DFT results

L10 NiFe [P4/mmm] | PBE | energy of formation -0.07 eV/atom
W2MoGeSi5 [Cm], -3% uniaxial strain along [010], other dimensions held | PBE | density of states within about 0.2 eV of the Fermi level 0.105 states/eV per atom | energy relative to the unstrained cell 18.66 meV/atom | uniaxial stress, positive in tension -14.72 GPa
tetragonal YHfRu2 [P4/mmm], -2.4% biaxial strain in the (001) plane | MACE-MPA-0 (machine-learned potential) | volume 17.9 Å³/atom
orthorhombic Si2CGe [Pmn21], +1.5% biaxial strain in the (001) plane, other dimensions held | TPSS | density of states within about 0.2 eV of the Fermi level 0.108 states/eV per atom | energy relative to the unstrained cell 5.344 meV/atom | mean in-plane stress, positive in tension 3.848 GPa
tetragonal AuGaTe2 [I4/mcm] | PBEsol | energy of formation 0.03 eV/atom
alpha-PbO2-type MgH2, started as Pca21 | PBEsol | energy relative to the rutile structure -2.12 meV/atom
tetragonal IrRh [P4/mmm], -2.25% biaxial strain in the (001) plane | PET-OMAD-S (machine-learned potential) | lowest optical phonon at the zone centre (negative if imaginary) 181.2 cm⁻¹
trigonal Cu2ScAlO4 [P-3m1] | rSCAN | energy of formation -2.36 eV/atom
rhombohedral Na3YCl6 [R-3] | PBE0@PBE | computed smallest direct gap 7.808 eV
orthorhombic Er2V4Al3C3 [Cmcm] | PBE | volume 14.2 Å³/atom
rhombohedral As3InS3Se3 [R3m] | PBE+D3(BJ) | volume 21.6 Å³/atom
layered perovskite Sr2MoO4 [I4/mmm], +1.5% biaxial strain in the (001) plane | PET-OMAD-S (machine-learned potential) | volume 14.0 Å³/atom
scheelite-type LuVO4 [I41/a] | PBEsol | hole mass (harmonic mean over directions) 1.999 m_e
orthorhombic TiCoNi2Al2 [Amm2], +0.8% uniaxial strain along [010] | r2SCAN | computed band gap 0.00 eV
SnPtS2Se2, sheet, -1.2% biaxial strain in its plane | GLLB-SC | mean electron mass 0.51 m_e
monoclinic Li3Al2Sb2 [C2/m] | PBEsol | volume 20.7 Å³/atom
trigonal WReS4 [P-3m1] | rev-vdW-DF2 (remark: doubtful) | density of states within about 0.4 eV of the Fermi level 0.458 states/eV per atom
B6N5P [Cm] | PET-OMAD-S (machine-learned potential) (remark: doubtful: it includes the strain energy of another functional's geometry) | energy of formation -0.92 eV/atom
SrAg2Si2 [I4/mmm], +2% biaxial strain in the (001) plane | PBEsol | computed band gap 0.00 eV
hexagonal InFeO3 | PBEsol | net moment 0.90 μB/atom
zinc-blende InP [F-43m], +0.75% uniaxial strain along [110] | GW (G0W0 from LDA) | computed band gap 1.12 eV; vs expt.: unstrained InP (zinc blende, F-43m): band gap 1.34 eV (300 K)
hexagonal PtMoSi [P-62m], at 3 GPa | BLYP | computed band gap 0.00 eV
HfGeO4 [P2/c] | PBEsol (remark: doubtful: it includes the strain energy of another functional's geometry) | energy of formation -2.68 eV/atom
monoclinic Ge4Si [C2/m] | PBEsol | lattice constant a 13.21 Å | lattice constant b 3.985 Å | lattice constant c 9.753 Å | density 4.738 g/cm³ | mean distance to the nearest neighbour 2.418 Å | β of the conventional cell 119.5 °